DFT results

Within r2SCAN meta-GGA, Mo at the Σ5 (310)[001] symmetric tilt grain boundary in bcc W (on W sites, solute coverage 3.15 atoms/nm²) is found to have a shortest Mo-W distance of 2.55 Å, a Bader charge of the Mo solute of 0.15 e and an expansion normal to the boundary, relative to the clean one of -0.01 Å.